{"formula": "SrMnIn₄", "sg": "Cmcm", "xc": "r2SCAN meta-GGA", "formation energy [eV per atom]": -0.3}
{"formula": "ZnIn6Ga", "sg": "Amm2", "xc": "r2SCAN meta-GGA", "formation energy [eV per atom]": 0.1}
{"formula": "LaRhBi₂", "sg": "C2/c", "xc": "r2SCAN+rVV10", "formation energy [eV per atom]": -0.7}
{"formula": "LaHfNi₄Al₂", "sg": "P6̄m2", "xc": "r2SCAN meta-GGA", "formation energy [eV per atom]": -0.5}
{"formula": "Pu4ZrO10", "sg": "R-3m", "xc": "r2SCAN+U", "formation energy [eV per atom]": -3.6}
{"formula": "NiAl14", "sg": "P42/mnm", "xc": "r2SCAN meta-GGA", "formation energy [eV per atom]": 0.0}
{"formula": "TiTa₂Mo₆", "sg": "P3̄1m", "xc": "r2SCAN meta-GGA", "formation energy [eV per atom]": -0.1}
{"formula": "CuCo(PO₄)₂", "sg": "P2₁/m", "xc": "r2SCAN+U", "formation energy [eV per atom]": -1.8}
{"formula": "Sc₃Zn₁₁", "sg": "Immm", "xc": "r2SCAN meta-GGA", "formation energy [eV per atom]": -0.3}
{"formula": "C₉H₁₂BrN₃O₄S", "sg": "P1̄", "xc": "r2SCAN+rVV10", "formation energy [eV per atom]": -0.3}
{"formula": "Fr2CdSe2", "sg": "Ibam", "xc": "r2SCAN+rVV10", "formation energy [eV per atom]": -1.2}
{"formula": "TaRu₅Ga₄", "sg": "P4/mmm", "xc": "r2SCAN meta-GGA", "formation energy [eV per atom]": -0.4}
{"formula": "FrCuCoS2", "sg": "I-4m2", "xc": "r2SCAN meta-GGA", "formation energy [eV per atom]": -0.7}
{"formula": "Hf₂Ni₆Ga", "sg": "P3̄m1", "xc": "r2SCAN meta-GGA", "formation energy [eV per atom]": -0.4}
{"formula": "VRuRh", "sg": "P3m1", "xc": "r2SCAN meta-GGA", "formation energy [eV per atom]": -0.3}
{"formula": "YFe", "sg": "Cmcm", "xc": "r2SCAN meta-GGA", "formation energy [eV per atom]": 0.1}
{"formula": "Au₂Ga", "sg": "Cmc2₁", "xc": "r2SCAN meta-GGA", "formation energy [eV per atom]": -0.1}
{"formula": "Cs₇Au₅H₂", "sg": "Immm", "xc": "r2SCAN meta-GGA", "formation energy [eV per atom]": -0.3}
{"formula": "CsCd₄Sb₃", "sg": "P4/mmm", "xc": "r2SCAN+rVV10", "formation energy [eV per atom]": -0.3}
{"formula": "Zr₃MnRu₂", "sg": "P4/mmm", "xc": "r2SCAN meta-GGA", "formation energy [eV per atom]": -0.5}
{"formula": "Ir2GeSi", "sg": "P21/c", "xc": "r2SCAN meta-GGA", "formation energy [eV per atom]": -0.6}
{"formula": "CeU2Se6", "sg": "C2/m", "xc": "r2SCAN+rVV10", "formation energy [eV per atom]": -1.6}
{"formula": "Ba2SbI", "sg": "R-3m", "xc": "r2SCAN+rVV10", "formation energy [eV per atom]": -1.7}
{"formula": "Hf₂Zn₃Ga", "sg": "Fmmm", "xc": "r2SCAN meta-GGA", "formation energy [eV per atom]": -0.4}
{"formula": "KSnI2Br", "sg": "P21/m", "xc": "r2SCAN+rVV10", "formation energy [eV per atom]": -1.1}
{"formula": "Sc₄C", "sg": "P3̄m1", "xc": "r2SCAN meta-GGA", "formation energy [eV per atom]": -0.3}
{"formula": "RbGaZrBr6", "sg": "P-31c", "xc": "r2SCAN+rVV10", "formation energy [eV per atom]": -1.4}
{"formula": "K₂YF₆", "sg": "P6̄2m", "xc": "r2SCAN meta-GGA", "formation energy [eV per atom]": -3.3}
{"formula": "Sc2Zn2Ge3", "sg": "C2/m", "xc": "r2SCAN meta-GGA", "formation energy [eV per atom]": -0.5}
{"formula": "Sr₃Ag₄Zn₄", "sg": "Immm", "xc": "r2SCAN meta-GGA", "formation energy [eV per atom]": -0.2}
{"formula": "NaCd2AlF8", "sg": "Cmmm", "xc": "r2SCAN meta-GGA", "formation energy [eV per atom]": -3.0}
{"formula": "Cs₂ZnGeTe₄", "sg": "I4̄2m", "xc": "r2SCAN+rVV10", "formation energy [eV per atom]": -0.7}